PtCoO2 (R-3m), (11-20) surface, 5.6 Å film by PW91 → vacuum work function 4.75 eV
Pd1 Sn4(001) surface (Ccce), 9.6 Å film by DFT-r2SCAN (remark: doubtful: the cells may differ in a second way, such as a distortion that only some of them made, so their differences needn't come from the stated change) → vacuum work function 4.51 eV
Ag1 Al1(112̄0) surface (P6̄m2), 5.8 Å film by WC → vacuum work function 3.94 eV
N5 Ta4(001) surface (I4/m), 8.5 Å film by DFT-PBE → vacuum work function 3.08 eV
Pd1 Pt1 Si2(010) surface (Pmc2₁), 6.0 Å film by DFT-r2SCAN → vacuum work function 4.96 eV
Ir1 Ru1(101̄1) surface (R3̄m), 4.7 Å film by DFT-PBE → vacuum work function 5.15 eV
Fe₂AlB₂ MAB phase(100) surface, 5.8 Å film by DFT-PBEsol → vacuum work function 4.83 eV
Ge1 Si3 W2(010) surface (Amm2), 6.9 Å film by DFT (LDA) → vacuum work function 4.48 eV
S4 Sn1 Ti1 (C2/m), nanosheet, 2 layers by PBE+D3(BJ) (remark: doubtful) → vacuum work function 6.33 eV
In1 La2 Ni2(101) surface (P4/mbm), 5.2 Å film by DFT-r2SCAN → vacuum work function 2.59 eV
Ge1 Ni2 Si1(100) surface (P2₁), 18.2 Å film by DFT-r2SCAN → vacuum work function 4.66 eV
Al4 Li9(100) surface (P1̄), 13.0 Å film by DFT (LDA) → vacuum work function 3.39 eV
C1 Si1(101̄0) surface (P6₃/mmc), 7.4 Å film by PBE+rVV10L → vacuum work function 6.08 eV; vs measured: C1 Si1 (phase not stated): work function 3.5 eV (thermionic emission)
β-MoSi₂(0001) surface, 11.0 Å film by rSCAN → vacuum work function 4.24 eV; vs measured: MoSi2 (I4/mmm): work function 4.73 eV
BaSn5, (11-20) film, about 8 Å thick, with Ge for the outermost Sn by DFT (LDA) → vacuum work function 3.86 eV
S8 Sn1 Zr3 (P3̄m1), nanosheet, 3 layers by PBE+D3(BJ) (remark: doubtful) → vacuum work function 6.47 eV